Computed values

r2SCAN+SOC run on rhombohedral Al5GaInN7 (R3m) finished: harmonic mean of the directional hole effective masses = 0.776 m_0
r2SCAN+D3(BJ) run on rhombohedral IOY (R-3m), -2.4% (0001) biaxial strain finished: harmonic mean of the directional hole effective masses = 0.617 m_0, strain energy per atom = 13.82 meV atom⁻¹, mean biaxial stress (tension positive) = -4.029 GPa
DFT-r2SCAN run on trigonal Ba3Nb4O15Pb2 (P3m1) finished: harmonic mean of the directional hole effective masses = 1.842 m_0
MVS run on tetragonal AgAsS4Sr (I-4) (remark: doubtful) finished: harmonic mean of the directional hole effective masses = 5.022 m_0
rMS-RPBEl run on rhombohedral Cl6HgMnNa2 (R3) (remark: doubtful) finished: harmonic mean of the directional hole effective masses = 1.427 m_0
DFT (LDA) run on YNiSb (F-43m), -0.8% biaxial strain in the (001) plane (remark: doubtful: the gap is so narrow that the bands may be inverted) finished: harmonic mean of the directional hole effective masses = 0.276 m_0
AM05 run on tetragonal B2CSe (I-42d), at the lattice parameters of B2CS finished: harmonic mean of the directional hole effective masses = 0.335 m_0
SCAN+rVV10 run on HfTi2SnS8 (P3m1), at 2 GPa finished: harmonic mean of the directional hole effective masses = 0.855 m_0
mBJ run on β-NaFeO2-type GeN2Zn, -1% uniaxial deformation along [001] finished: harmonic mean of the directional hole effective masses = 0.646 m_0
rMGGAC run on rhombohedral Al3BP4 (R3m) finished: harmonic mean of the directional hole effective masses = 0.389 m_0
rev-vdW-DF2 run on orthorhombic OSn (Pca2_1), +3% uniaxial deformation along [100] finished: harmonic mean of the directional hole effective masses = 1.111 m_0, median of the optical transition energies = 4.241 eV, strain energy per atom = 1.747 meV atom⁻¹, σ_uniaxial (tensile > 0) = 1.162 GPa
DFT-PBEsol run on monoclinic BrF2NaSn (P2_1/m) (remark: doubtful) finished: harmonic mean of the directional hole effective masses = 1.219 m_0